Computed values

Compound; Space group; System; Method; Remark; Result
AlGaN6Sr6; P-6; -; r²SCAN; -; volume 19.2 Å³ per atom
Mo2Se8TiW; P-6m2; V_Mo^{×}, periodic cell with 36 atoms; PBE+D3(BJ); -; "mean outward shift of the defect site's first shell of neighbours -0.012 Å; largest shift of a host atom 0.044 Å"
(11-20)-oriented PtSeTe surface; P3m1; 7.8 Å thick layer; PBE; -; work function 4.94 eV
(100)-oriented MoP2 surface; C2/m; 7.4 Å thick layer; MACE-MPA-0 (machine-learned potential); -; surface energy 1.50 J/m²
MgMn2O4; I41/a; -; r²SCAN; not the ground state; largest spin moment on one atom 3.728 μB
C5HfTa4; C2/m; -; PBEsol; -; energy of formation -0.77 eV per atom
CaO6Sn2Sr; Fm-3m; -; WC; -; mean electron mass 0.18 electron masses
(110)-oriented antifluorite Cl6K2Pt surface; -; 10.3 Å thick layer; PBE0@PBE; -; electron affinity 4.46 eV
(010)-oriented Co2Ge surface; Pnma; 3.8 Å thick layer; PBEsol; -; net moment 0.90 μB per atom
(001)-oriented B12Zr surface; Fm-3m; 7.4 Å thick layer; PBEsol; -; "mean distance to the nearest neighbour 1.741 Å; distance between the film's outermost nuclei 6.076 Å; shortest distance between two atoms 1.645 Å"
Ge5Si9; R3m; -; PET-OMat-S (machine-learned potential); -; "elastic constant C44 49.81 GPa; Poisson's ratio (Hill average) 0.202; Vickers hardness (empirical estimate) 8.393 GPa"
GeHfO4; Cmmm; -; LDA; -; energy of formation -2.86 eV per atom
C4Hf3Ti; Cmmm; Zr_Ti, 1-in-4 replacement; PET-OMat-S (machine-learned potential); -; substitution energy -0.27 eV
(001)-oriented CsGaS2-mC16 surface; -; 8.3 Å thick layer; PBE; -; surface energy 0.36 J/m²
α-AlLiO6Si2; -; -; PBEsol; -; mean electron mass 0.46 electron masses
(100)-oriented Ge3LaRh surface; I4mm; 4.4 Å thick layer; r²SCAN; -; "mean distance to the nearest neighbour 2.611 Å; distance between the film's outermost nuclei 2.630 Å; shortest distance between two atoms 2.448 Å"
CsK2Nb4O12Rb; I4/mmm; -; r2SCAN+rVV10; -; mean electron mass 0.42 electron masses
(001)-oriented C54 Si2Ti surface; -; 6.4 Å thick layer; LDA; doubtful: it includes the strain energy of another functional's geometry; surface energy 2.28 J/m²
CsPt3RbS4; Fmm2; -; HSE06@PBE; -; computed smallest direct gap 2.688 eV
(100)-oriented AsGa6P5 surface; C2; 5.9 Å thick layer; HSE06@PBE; -; computed smallest direct gap 1.004 eV
CoNiSi; F-43m; -; PBE; -; "lattice constant a 5.362 Å; density 6.280 g/cm³; mean distance to the nearest neighbour 2.322 Å; shortest distance between two atoms 2.322 Å"
(101)-oriented GaZr2 surface; I4/mcm; 4.2 Å thick layer; PBEsol; -; density of states within about 0.2 eV of the Fermi level 1.349 states/eV per atom
GeSi3; R3m; Ga_Ge, 1-in-7 replacement; PBEsol; doubtful: it includes the strain energy of another functional's geometry; substitution energy 0.62 eV
Al2AsP; P-4m2; -; PBEsol; -; volume 21.7 Å³ per atom
Ga2NP; P3m1; V_Ga^{×} (site 4 of 6), relative to the pure elements, supercell of 36 atoms; PET-OMat-S (machine-learned potential); -; defect formation energy 2.66 eV
CdGeI6; P312; free-standing 2D crystal, 2 monolayers; PBE+D3; -; electron affinity 5.85 eV
antifluorite Mg2Sn; Fm-3m; neutral Mg interstitial, 24-atom cell, Sn-rich; PET-OMat-S (machine-learned potential); -; defect formation energy 0.88 eV
(11-20)-oriented Ag3Pd surface; P-6m2; 7.1 Å thick layer; PBE; doubtful: it includes the strain energy of another functional's geometry; surface energy 1.11 J/m²
CNTaTi; R3m; V_Ta^{×}, relative to the pure elements, supercell of 28 atoms; PET-OMat-S (machine-learned potential); -; defect formation energy 2.86 eV
Mg2AsI; R3m; (11-20) surface, 11.2 Å film; PBE; -; electron affinity 3.70 eV
Al2As4In3Sb; Cm; -; HSE06+D3(BJ); -; computed band gap 1.17 eV
LiZnNbO4; P4122; neutral O interstitial, 28-atom cell; PBE0@PBE; -; "computed widest gap near the Fermi level 5.205 eV; computed gap between filled and empty levels 5.205 eV"